Relaxed structures from a DFT study of Zr on Al's site near the interface of amorphous ZrO2 on amorphous Al2O3

They can include metastable forms and reference structures, such as a clean host or a free molecule. Learned potentials proposed many of the starting structures, and made any amorphous part.

A periodic cell (Al51O158Zr41, charge -1), relaxed in r2SCAN:
250
Lattice="11 0 0 0 11 0 0 0 23.5601" pbc="T T T"
Al 7.733 5.656 0.048
Al 3.27 7.111 0.021
O 0.688 4.481 0.084
Zr 0.014 6.528 0.13
Zr 4.582 2.284 0.432
Zr 1.078 9.434 0.359
O 9.596 3.07 0.483
O 3.716 5.377 0.478
O 2.275 0.125 0.551
O 7.095 7.197 0.62
Zr 8.082 1.802 0.817
O 10.078 8.258 1.03
Zr 8.043 8.897 1.03
Zr 4.445 9.984 0.977
O 1.661 7.502 1.214
O 4.358 7.755 1.358
O 8.56 10.942 1.423
O 0.818 1.904 1.641
O 7.438 4.904 1.654
O 6.282 9.791 1.704
Zr 5.326 5.801 1.888
O 4.315 1.085 1.977
O 4.982 3.697 2.018
Zr 10.95 3.771 2.135
O 10.25 5.829 2.087
O 0.787 9.704 2.382
O 6.915 1.621 2.565
O 3.34 9.864 2.655
Zr 2.074 0.576 2.757
O 1.612 4.258 2.974
Zr 10.608 7.961 3.054
O 8.476 8.886 3.106
Zr 2.915 7.924 3.197
O 3.872 6.14 3.318
Zr 7.336 10.76 3.376
Zr 8.229 5.229 3.507
O 6.588 6.576 3.471
Zr 5.154 2.424 3.62
O 9.475 3.484 3.578
O 1.245 6.913 3.901
O 3.263 1.645 4.084
O 8.973 0.551 4.33
O 6.967 3.842 4.376
O 9.387 6.855 4.394
O 0.986 0.635 4.457
Zr 2.562 4.974 4.532
O 6.154 9.543 4.519
O 4.375 3.991 4.699
Zr 7.479 7.903 4.925
O 10.992 8.859 4.929
O 6.421 1.435 5.105
Zr 8.386 2.372 5.126
O 3.419 8.415 5.054
O 1.759 3.353 5.549
Zr 10.426 10.712 5.596
O 7.559 5.891 5.803
O 8.664 9.328 5.814
Zr 2.349 1.36 5.965
Zr 10.943 7.033 6.046
O 4.173 0.287 6.103
Zr 5.721 4.873 6.067
O 1.639 5.858 6.233
Zr 4.724 9.32 6.235
O 10.166 1.806 6.327
O 10.218 5.021 6.256
O 4.215 6.076 6.527
O 6.491 8.244 6.694
O 1.315 10.791 6.763
O 8.006 3.225 6.913
O 4.89 3.246 7.159
Zr 0.779 4.034 7.218
O 7.778 0.718 7.301
Zr 5.715 1.325 7.257
O 1.091 8.031 7.491
Zr 8.554 5.085 7.599
Zr 7.809 9.655 7.631
O 9.563 7.054 7.694
O 9.929 10.402 7.683
O 1.775 2.334 7.827
Zr 2.861 6.889 7.855
O 5.829 10.337 7.949
O 6.482 5.123 8.036
O 3.767 8.706 8.043
Zr 9.399 1.608 8.257
Zr 0.779 9.838 8.443
O 3.928 0.941 8.531
O 10.162 3.661 8.574
O 1.592 5.298 8.635
O 6.252 2.244 9.086
Zr 5.163 4.003 9.121
O 8.243 8.768 9.401
O 0.093 0.98 9.463
O 4.191 5.935 9.471
Zr 2.387 1.642 9.691
O 8.668 5.455 9.66
Zr 4.471 10.267 9.718
Zr 9.571 7.321 9.758
O 2.183 10.391 9.768
O 3.3 3.521 10.009
O 0.026 8.745 10.084
O 2.308 7.339 10.192
O 8.774 2.343 10.29
O 5.875 8.616 10.319
O 6.28 0.035 10.528
Zr 2.217 5.26 10.568
Zr 9.817 4.101 10.801
O 3.969 0.908 11.003
Zr 6.854 1.878 11.017
O 0.9 3.736 11.035
O 6.028 3.891 11.01
Zr 4.575 7.305 11.005
O 10.663 6.019 11.183
Zr 7.583 9.677 11.199
Zr 10.19 0.765 11.304
O 3.638 9.09 11.407
Zr 1.565 8.895 11.538
O 1.648 1.264 11.714
O 8.834 7.845 11.804
O 3.403 5.965 12.143
O 8.228 0.554 12.203
O 6.303 6.505 12.171
O 8.447 4.41 12.345
Al 6.68 4.778 12.343
O 10.861 10.237 12.386
Al 3.193 0.584 12.552
O 10.364 2.462 12.586
Al 10.213 6.974 12.637
Zr 1.314 2.824 12.93
O 0.833 7.605 12.879
O 6.373 2.102 13.021
Al 7.499 7.379 13.199
O 7.08 9.123 13.186
O 2.14 10.248 13.389
O 4.63 10.9 13.411
O 1.758 4.659 13.637
O 3.227 1.957 13.819
Al 2.874 6.238 13.831
Al 7.946 1.278 13.853
O 8.993 6.417 13.858
O 6.677 4.587 14.114
O 3.644 7.972 14.051
Al 0.344 10.641 14.071
Al 5.237 1.4 14.215
Al 8.492 4.557 14.297
Al 3.66 9.757 14.369
O 9.502 0.432 14.577
O 8.581 2.781 14.614
O 0.85 1.46 14.711
O 4.368 5.663 14.739
O 6.733 0.464 14.883
O 6.702 7.3 14.932
Al 6.771 9.694 14.852
Al 10.158 2.148 15.164
Al 4.884 7.385 15.213
O 10.592 4.14 15.297
Al 5.413 4.421 15.321
Al 1.302 4.691 15.42
O 1.967 6.33 15.393
O 0.06 9.585 15.404
O 5.127 2.652 15.635
O 5.144 9.308 15.553
Al 2.493 1.598 15.728
O 3.317 10.97 15.721
O 8.216 9.21 15.801
O 2.303 3.417 16.081
O 8.348 5.263 16.075
Al 8.141 7.396 16.101
Al 9.36 10.591 16.337
O 9.902 7.15 16.506
Al 10.093 5.341 16.688
O 9.97 1.485 16.773
Al 0.037 8.493 16.751
O 4.192 7.268 16.887
O 5.783 4.874 17.058
Al 2.45 6.468 17.096
Al 4.352 10.325 17.105
O 0.789 5.39 17.302
Al 5.543 2.323 17.379
Al 7.516 4.713 17.548
O 1.525 7.929 17.536
O 2.616 1.602 17.605
O 7.261 2.894 17.559
O 8.033 0.134 17.668
O 5.392 0.648 17.726
O 7.247 7.192 17.661
O 10.283 9.799 17.733
Al 8.615 1.775 17.792
Al 2.537 3.389 17.89
Al 5.519 7.636 18.01
O 3.151 5.176 18.148
O 9.646 4.482 18.197
O 5.444 9.331 18.186
O 2.909 10.116 18.22
O 4.431 3.162 18.583
Al 4.869 4.97 18.653
Al 6.752 10.446 18.711
Al 2.074 8.796 18.942
O 1.155 3.5 19.05
Al 0.206 4.988 19.143
Al 2.674 0.598 19.194
O 7.588 5.189 19.259
Al 10.62 10.461 19.333
O 9.111 2.173 19.396
O 5.227 6.587 19.354
Al 7.944 7.11 19.413
O 0.849 0.693 19.529
O 9.648 7.035 19.645
O 7.573 9.02 19.587
Al 8.804 3.953 19.834
O 0.611 9.101 19.872
O 1.085 6.284 20.042
O 2.996 7.974 20.153
O 6.662 0.512 20.253
O 2.736 2.012 20.312
Al 0.967 2.286 20.328
Al 3.951 3.226 20.536
O 5.323 4.463 20.467
Al 10.969 7.604 20.563
O 3.71 10.66 20.63
O 9.44 10.888 20.552
Al 8.213 1.351 20.731
O 10.297 4.306 20.739
Al 2.653 6.322 20.935
O 7.84 3.138 21.128
O 7.179 7.1 21.098
Al 5.699 6.134 21.17
O 2.915 4.521 21.267
Al 7.189 8.844 21.293
Al 5.202 0.343 21.392
Al 3.917 8.933 21.351
O 5.019 2.266 21.58
O 5.599 9.435 21.704
Al 6.332 3.517 21.857
O 4.276 6.967 21.899
O 0.405 2.365 22.034
O 0.045 8.056 22.286
Al 9.476 10.655 22.292
O 8.385 1.018 22.494
Al 10.315 3.836 22.521
O 6.384 5.139 22.59
O 1.909 6.334 22.586
O 8.351 9.313 22.552
O 9.363 5.481 22.946
O 3.063 8.929 23.002
Al 2.444 4.533 23.052
O 0.002 10.947 23.076
O 5.011 0.399 23.184
O 2.703 2.755 23.38
Al 1.216 1.502 23.468
O 6.526 2.74 23.505

A periodic cell (Al51O158Zr41, charge -1), relaxed in r2SCAN:
250
Lattice="11 0 0 0 11 0 0 0 23.5601" pbc="T T T"
Al 7.71 5.711 0.007
Al 3.259 7.144 0.046
O 0.682 4.523 0.115
Zr 10.996 6.579 0.122
Zr 4.578 2.28 0.409
Zr 1.083 9.483 0.389
O 9.587 3.103 0.512
O 3.702 5.409 0.5
O 2.277 0.172 0.571
O 7.089 7.254 0.571
Zr 8.098 1.799 0.808
O 10.087 8.309 1.015
Zr 8.041 8.951 1.017
Zr 4.476 9.996 1.028
O 1.637 7.537 1.257
O 4.36 7.77 1.384
O 8.597 10.951 1.402
O 7.409 4.954 1.609
O 0.839 1.956 1.66
O 6.308 9.832 1.748
Zr 5.321 5.81 1.878
O 4.323 1.086 1.977
O 4.974 3.681 1.994
Zr 0.007 3.825 2.147
O 10.223 5.887 2.09
O 0.762 9.777 2.405
O 6.951 1.592 2.578
O 3.322 9.87 2.678
Zr 2.112 0.623 2.771
Zr 10.611 8.014 3.035
O 1.602 4.305 3.099
O 8.511 8.909 3.086
Zr 2.928 7.926 3.225
O 3.894 6.139 3.335
Zr 8.256 5.3 3.423
O 6.614 6.648 3.412
Zr 7.42 10.752 3.479
Zr 5.206 2.401 3.57
O 9.511 3.589 3.563
O 1.221 7.001 3.963
O 3.333 1.631 4.112
O 9.124 0.696 4.168
O 6.961 3.856 4.231
O 9.4 6.912 4.385
O 1.044 0.738 4.478
O 6.104 9.469 4.466
Zr 2.672 4.976 4.631
O 4.439 3.95 4.667
Zr 7.498 7.916 4.875
Zr 8.412 2.459 5.002
O 10.924 8.918 4.957
O 6.569 1.356 5.108
O 3.426 8.381 5.082
Zr 10.467 10.8 5.498
O 8.497 9.661 5.626
O 1.927 3.346 5.666
O 7.569 5.902 5.689
Zr 2.469 1.334 6.027
Zr 5.795 4.785 6.013
Zr 0.017 7.081 6.011
O 4.283 0.246 6.058
O 1.675 5.853 6.248
Zr 4.781 9.285 6.209
O 10.109 1.898 6.289
O 10.257 5.126 6.277
O 4.21 5.946 6.498
O 7.856 3.365 6.717
O 6.595 8.222 6.685
O 1.392 10.758 6.704
O 4.954 3.187 7.121
Zr 0.789 4.039 7.223
Zr 5.813 1.317 7.271
Zr 8.537 5.175 7.481
O 1.154 7.997 7.489
O 7.87 0.748 7.628
O 9.436 7.319 7.601
Zr 7.886 9.646 7.572
O 9.995 10.431 7.562
O 1.564 2.22 7.875
Zr 2.898 6.8 7.9
O 5.904 10.294 7.901
O 6.491 5.181 7.972
O 3.866 8.612 8.046
Zr 9.608 1.6 8.236
O 3.953 0.91 8.428
Zr 0.826 9.821 8.384
O 10.028 3.677 8.463
O 1.534 5.241 8.647
O 6.292 2.25 9.091
Zr 5.253 4.012 9.076
O 0.014 0.752 9.541
O 8.635 5.601 9.51
O 4.266 5.888 9.462
O 8.441 9.169 9.507
Zr 4.53 10.213 9.641
Zr 2.437 1.589 9.683
O 3.366 3.455 9.733
Zr 9.546 7.45 9.746
O 2.263 10.341 9.658
O 0.124 8.67 10.006
O 2.388 7.227 10.234
O 8.911 2.209 10.303
O 5.964 8.566 10.399
O 6.387 0.031 10.458
Zr 9.73 4.231 10.626
Zr 2.313 4.991 10.607
O 4.038 0.823 10.915
O 0.633 3.566 10.897
Zr 6.938 1.87 11.003
O 6.085 3.873 11.002
Zr 4.541 7.205 11.019
O 10.541 6.071 11.131
O 3.707 9.062 11.321
Zr 7.464 9.571 11.319
Zr 10.465 0.975 11.547
Zr 1.635 8.796 11.455
O 1.686 1.172 11.644
O 8.833 7.921 11.768
O 8.338 0.497 12.145
O 3.459 5.942 12.198
O 6.336 6.435 12.199
O 8.512 4.298 12.28
Al 6.757 4.711 12.372
O 10.924 10.249 12.375
Al 3.272 0.503 12.466
Al 10.184 7.003 12.623
Zr 1.716 2.974 12.823
O 0.832 7.587 12.8
O 6.413 2.032 12.986
O 10.675 2.246 13.085
Al 7.42 7.287 13.326
O 7.023 9.046 13.27
O 2.257 10.158 13.307
O 4.676 10.839 13.408
O 3.438 1.998 13.537
O 1.702 4.756 13.661
O 8.954 6.412 13.808
Al 7.903 1.212 13.854
Al 2.887 6.216 13.874
O 6.784 4.549 14.14
O 3.655 7.945 14.09
Al 0.582 10.384 14.059
Al 5.176 1.429 14.176
Al 8.654 4.507 14.38
Al 3.692 9.735 14.393
O 9.335 0.236 14.633
O 8.644 2.698 14.564
O 4.391 5.631 14.776
O 6.665 0.466 14.908
Al 10.213 1.832 14.915
Al 6.707 9.705 14.914
O 0.876 0.977 14.956
O 6.652 7.255 15.019
O 10.431 4.493 15.212
O 0.262 9.166 15.18
Al 5.488 4.424 15.33
Al 4.845 7.348 15.29
Al 1.183 4.699 15.409
O 1.989 6.285 15.446
O 5.133 2.674 15.628
O 5.105 9.291 15.625
O 3.328 10.99 15.747
O 8.091 9.211 15.928
Al 2.227 1.397 16.015
O 2.045 3.274 16.089
O 8.265 5.337 16.146
Al 8.056 7.396 16.214
Al 9.162 10.658 16.395
O 9.805 7.208 16.631
O 9.918 1.547 16.672
Al 10.025 5.422 16.729
Al 0.032 8.481 16.705
O 4.143 7.265 16.951
O 5.75 4.87 17.098
Al 2.397 6.453 17.133
Al 4.336 10.331 17.15
O 0.726 5.405 17.347
Al 5.526 2.335 17.376
O 7.238 2.922 17.595
Al 7.477 4.738 17.608
O 1.493 7.92 17.563
O 10.336 9.904 17.584
O 8.029 0.215 17.75
O 5.391 0.654 17.738
O 2.554 1.582 17.752
Al 8.652 1.878 17.773
O 7.155 7.198 17.754
Al 2.45 3.386 17.896
O 3.1 5.126 18.12
Al 5.441 7.647 18.092
O 9.592 4.494 18.218
O 5.404 9.346 18.268
O 2.881 10.134 18.263
O 4.387 3.136 18.6
Al 4.809 4.944 18.658
Al 6.726 10.477 18.744
Al 2.033 8.802 18.947
O 1.105 3.508 19.085
Al 0.166 5.008 19.163
Al 2.648 0.579 19.321
O 7.555 5.212 19.319
Al 10.58 10.49 19.262
O 9.139 2.202 19.404
O 5.104 6.563 19.399
Al 7.92 7.119 19.45
O 0.816 0.691 19.585
O 7.582 9.049 19.601
O 9.62 7.015 19.685
O 0.531 9.109 19.809
Al 8.784 3.974 19.86
O 1.068 6.299 20.06
O 2.936 8.023 20.204
O 6.644 0.532 20.281
O 2.68 2.023 20.404
Al 0.913 2.299 20.359
O 5.298 4.442 20.476
O 9.42 10.894 20.517
Al 3.912 3.228 20.558
Al 10.946 7.625 20.561
Al 8.215 1.363 20.717
O 3.686 10.682 20.678
O 10.272 4.33 20.77
Al 2.631 6.356 20.959
O 7.811 3.134 21.12
O 7.12 7.126 21.102
Al 5.654 6.131 21.171
O 2.902 4.557 21.285
Al 7.176 8.869 21.3
Al 5.199 0.35 21.418
Al 3.898 8.949 21.39
O 4.984 2.268 21.611
O 5.584 9.454 21.706
Al 6.312 3.518 21.855
O 4.253 6.996 21.923
O 0.379 2.403 22.071
O 0.045 8.094 22.275
Al 9.499 10.666 22.258
O 8.422 1.039 22.48
O 8.355 9.34 22.537
Al 10.298 3.865 22.551
O 6.358 5.146 22.583
O 1.895 6.369 22.615
O 9.355 5.519 22.95
O 3.06 8.957 23.044
Al 2.436 4.566 23.067
O 0.021 10.969 23.055
O 5.027 0.391 23.207
O 2.697 2.792 23.394
Al 1.214 1.538 23.48
O 6.526 2.737 23.504

A periodic cell (Al51O158Zr41, charge -2, net moment 1 μB), relaxed in r2SCAN:
250
Lattice="11 0 0 0 11 0 0 0 23.5601" pbc="T T T"
Al 3.273 7.112 0.022
O 0.695 4.481 0.083
Al 7.74 5.657 0.058
Zr 0.02 6.528 0.134
Zr 4.588 2.288 0.433
Zr 1.079 9.436 0.366
O 2.279 0.125 0.55
O 9.602 3.07 0.484
O 3.719 5.377 0.474
O 7.106 7.201 0.619
Zr 8.084 1.803 0.818
O 10.084 8.257 1.036
Zr 8.051 8.903 1.039
Zr 4.444 9.985 0.976
O 1.669 7.504 1.209
O 4.366 7.754 1.355
O 8.566 10.943 1.41
O 0.825 1.905 1.643
O 7.443 4.903 1.661
O 6.282 9.795 1.704
Zr 5.33 5.797 1.891
O 4.304 1.089 1.976
O 4.985 3.695 2.01
Zr 10.953 3.771 2.143
O 10.269 5.826 2.083
O 0.79 9.707 2.382
O 6.902 1.616 2.542
O 3.343 9.863 2.653
Zr 2.08 0.578 2.767
O 1.608 4.248 2.994
Zr 10.617 7.951 3.062
O 8.47 8.886 3.107
Zr 2.925 7.919 3.199
O 3.873 6.134 3.313
Zr 7.314 10.761 3.388
Zr 8.224 5.218 3.531
O 6.579 6.569 3.468
Zr 5.153 2.421 3.621
O 9.473 3.476 3.577
O 1.257 6.907 3.893
O 3.274 1.632 4.101
O 8.974 0.53 4.31
O 6.959 3.817 4.371
O 9.393 6.849 4.385
O 0.991 0.632 4.46
O 6.153 9.525 4.524
Zr 2.562 4.975 4.553
O 4.376 3.995 4.68
Zr 7.485 7.901 4.923
O -0.001 8.847 4.927
O 6.422 1.391 5.063
Zr 8.386 2.344 5.128
O 3.43 8.407 5.05
O 1.786 3.349 5.569
Zr 10.423 10.704 5.596
O 7.576 5.872 5.758
O 8.671 9.311 5.817
Zr 2.35 1.341 5.989
Zr 5.725 4.879 6.045
O 4.174 0.255 6.107
Zr 10.942 7.032 6.067
O 10.237 5.017 6.248
O 1.641 5.864 6.244
O 10.152 1.776 6.308
Zr 4.722 9.287 6.265
O 4.205 6.059 6.532
O 6.499 8.222 6.697
O 1.305 10.767 6.759
O 8.011 3.207 6.901
O 4.929 3.23 7.118
Zr 0.793 4.027 7.246
O 7.768 0.704 7.26
Zr 5.703 1.299 7.257
O 1.097 8.027 7.503
Zr 8.577 5.066 7.591
Zr 7.814 9.644 7.641
O 9.567 7.046 7.698
O 9.916 10.391 7.681
O 1.75 2.3 7.827
Zr 2.847 6.862 7.89
O 6.504 5.134 7.987
O 5.836 10.318 7.968
O 3.774 8.683 8.059
Zr 9.379 1.595 8.256
O 3.91 0.919 8.528
O 10.147 3.648 8.541
Zr 0.76 9.835 8.456
O 1.602 5.281 8.646
O 6.246 2.217 9.074
Zr 5.212 4.001 9.088
O 8.235 8.747 9.41
O 0.084 0.962 9.454
O 4.237 5.918 9.476
O 8.649 5.44 9.636
Zr 2.357 1.642 9.728
Zr 4.452 10.273 9.729
Zr 9.551 7.285 9.784
O 2.171 10.379 9.762
O 3.361 3.489 9.864
O 0.032 8.702 10.079
O 8.736 2.346 10.242
O 2.34 7.288 10.217
O 5.87 8.626 10.341
O 6.244 0.04 10.563
Zr 2.327 5.144 10.591
Zr 9.82 4.069 10.816
O 0.891 3.702 10.873
O 3.929 0.916 11.011
Zr 6.852 1.878 11.014
O 6.029 3.889 10.999
Zr 4.554 7.304 11.005
O 10.597 5.998 11.225
Zr 7.563 9.671 11.194
Zr 10.196 0.784 11.312
O 3.62 9.097 11.408
Zr 1.557 8.872 11.536
O 1.593 1.214 11.734
O 8.819 7.853 11.818
O 8.226 0.564 12.196
O 3.439 5.986 12.18
O 6.295 6.505 12.177
Al 6.662 4.776 12.345
O 10.341 2.543 12.411
O 8.422 4.428 12.361
O 10.843 10.229 12.388
Al 3.16 0.59 12.564
Al 10.196 6.976 12.659
Zr 1.354 2.924 12.854
O 0.82 7.605 12.895
O 6.373 2.115 13.02
Al 7.481 7.384 13.201
O 7.066 9.13 13.19
O 2.131 10.239 13.408
O 4.623 10.894 13.4
O 1.698 4.748 13.642
Al 7.946 1.294 13.848
O 3.273 1.95 13.848
Al 2.852 6.267 13.844
O 8.974 6.438 13.886
O 6.656 4.588 14.125
O 3.634 7.986 14.075
Al 0.356 10.657 14.064
Al 5.211 1.415 14.197
Al 8.472 4.567 14.288
Al 3.658 9.768 14.375
O 9.505 0.454 14.563
O 8.616 2.795 14.59
O 0.864 1.453 14.71
O 4.344 5.674 14.768
O 6.726 0.482 14.878
O 6.688 7.3 14.939
Al 6.768 9.714 14.851
Al 10.191 2.163 15.168
Al 4.875 7.392 15.226
O 10.594 4.15 15.339
Al 5.393 4.43 15.329
Al 1.294 4.715 15.419
O 1.957 6.359 15.422
O 0.034 9.611 15.414
O 5.127 2.662 15.647
O 5.15 9.317 15.566
Al 2.501 1.614 15.693
O 3.322 10.974 15.729
O 8.215 9.217 15.791
O 2.305 3.442 16.072
O 8.343 5.268 16.082
Al 8.14 7.398 16.087
Al 9.381 10.592 16.315
O 9.9 7.157 16.512
Al 10.091 5.347 16.7
O 9.973 1.485 16.77
Al 0.035 8.501 16.753
O 4.188 7.284 16.905
O 5.779 4.885 17.066
Al 2.446 6.482 17.115
Al 4.358 10.331 17.104
O 0.786 5.412 17.332
Al 5.542 2.327 17.38
Al 7.509 4.718 17.548
O 1.521 7.947 17.549
O 2.621 1.619 17.594
O 7.263 2.899 17.561
O 8.033 0.136 17.665
O 5.393 0.654 17.738
O 7.251 7.204 17.661
O 10.278 9.802 17.741
Al 8.616 1.774 17.785
Al 2.533 3.402 17.88
Al 5.524 7.646 18.015
O 9.649 4.486 18.207
O 3.152 5.186 18.162
O 5.445 9.339 18.199
O 2.913 10.128 18.223
O 4.434 3.17 18.589
Al 4.87 4.979 18.658
Al 6.756 10.452 18.711
Al 2.076 8.813 18.951
O 1.159 3.506 19.053
Al 0.21 4.995 19.146
Al 2.674 0.615 19.178
O 7.59 5.196 19.259
Al 10.62 10.469 19.333
O 9.112 2.174 19.391
O 5.234 6.595 19.36
Al 7.948 7.119 19.41
O 0.85 0.702 19.522
O 7.579 9.027 19.59
O 9.651 7.044 19.652
Al 8.808 3.956 19.83
O 0.615 9.114 19.884
O 1.085 6.289 20.052
O 2.998 7.979 20.155
O 6.666 0.515 20.256
O 2.738 2.014 20.313
Al 0.97 2.292 20.329
Al 3.954 3.229 20.53
O 5.326 4.47 20.472
Al 10.972 7.613 20.569
O 3.713 10.664 20.634
O 9.445 10.895 20.556
Al 8.216 1.356 20.729
O 10.3 4.304 20.743
Al 2.658 6.325 20.936
O 7.839 3.142 21.12
O 7.185 7.105 21.097
Al 5.706 6.139 21.173
O 2.917 4.523 21.265
Al 7.196 8.849 21.296
Al 5.205 0.347 21.393
Al 3.921 8.939 21.352
O 5.022 2.27 21.576
O 5.603 9.437 21.706
Al 6.335 3.522 21.855
O 4.28 6.969 21.898
O 0.411 2.365 22.035
O 0.049 8.059 22.292
Al 9.477 10.662 22.298
O 8.387 1.027 22.491
Al 10.32 3.837 22.525
O 6.393 5.143 22.591
O 1.914 6.336 22.586
O 8.356 9.318 22.554
O 9.368 5.481 22.949
Al 2.449 4.534 23.05
O 3.068 8.931 23.001
O 0.005 10.95 23.078
O 5.019 0.402 23.186
O 2.709 2.755 23.377
Al 1.222 1.502 23.471
O 6.531 2.744 23.499
